Computed values

GGA-PBEsol gives the (10-12) surface of ScVB4 (P6/mmm) a surface energy of 3.02 J/m². r²SCAN predicts that UAl3 (Pm-3m) (no spin) has a density of 7.04 g/cm³, a cohesive energy of 4.14 eV/atom and a states at Fermi level of 1.774 per eV per atom. Experimentally, UAl3 (Pm-3m) has a density of 6.8 g/cm³ (theoretical density). r2SCANh gives Zn8Si8Sb3As12P (C2) a volume of 22.2 Å³ per atom. r2SCAN+rVV10 gives orthorhombic MnNiSi a bulk modulus of 164 GPa. a search for hops corrected in HSE06 (with a learned potential, which alone relaxed some or all structures) gives YSc3O6 (P21/m) a migration barrier for interstitial Cu along the easiest path, by HSE06 of 1.057 eV. the study of adsorption in HSE06+D4 (starting from r2SCAN's structures) predicts that the (11$\bar{2}$0) face of rhombohedral Sr$_3$Co$_2$O$_6$ (R$\bar{3}$c) has an adsorption energy of H by HSE06+D4 of -1.65 eV. r2SCAN+rVV10 predicts that the (20-1) surface of Y3Pd4Al7 (C2/m) has a work function of 4.20 eV. r2SCAN, against HSE06's band edges gives interstitial Pd in tetragonal Ag$_2$AlBS$_4$ (I$\bar{4}$) a defect's donor level, below the conduction-band bottom of 2.43 eV and a defect's deepest level, from the nearer band edge of 0.80 eV.